[r2SCAN+rVV10] a-HfO2 (6.7 OH/nm²), inhibitor layer of ethanethiol (bound by EtSH + OH* → C2H5S* + H2O), 0.8 molecules per nm² in a 1.19 nm² surface cell (remark: one patch of a glass that a learned potential made): A_vdW/A_surface, with A_vdW the area covered by the molecules' van der Waals spheres = 0.17, widest opening diameter = 10.0 Å, average adsorbate height above the surface (to the top atom of each molecule) = 2.5 Å